Calculated properties

RPBE-D3//r²SCAN+rVV10 gives acetic acid adsorbed on fluorinated bixbyite Y2O3(111), with 3.1 bridging F per nm² (coverage 0.52 per nm², intact) (remark: not checked against measurements; at best metastable, as a reacted form is lower in r2SCAN+rVV10) an adsorption energy (negative if bound) of -1.19 eV.

DFT-LDA predicts that B1-phase GaN with Mg occupying 12.5% and Zr occupying 12.5% of cation sites (zero external stress, random alloy modelled by one Ga$_{36}$Mg$_6$Zr$_6$N$_{48}$ SQS) (remark: the same calculation in r2SCAN+rVV10 missed its lab check) has an energy relative to the wurtzite phase of 469.8 meV per formula unit.

B2GP-PLYP-D3(BJ)//ωB97X-D3(BJ) gives the gas-phase dissociative ionization e⁻ + ZnH(SMe) → ZnH⁺ + SMe + 2 e⁻ (remark: not checked against measurements) a minimum energy thermochemically required for the reaction at 0 K of 11.19 eV.

r²SCAN predicts that interstitial H in amorphous In-Ga oxide (In:Ga = 2:1) (charge -1, with H bonded to Ga at 1.53 Å, and 2.59 Å from the nearest O) (remark: a learned potential made the glass; this method's wavenumbers just missed their lab check) has a largest harmonic wavenumber of the hydrogen vibrations of 2013 1/cm and a Bader charge of the hydrogen atom of -0.37 e.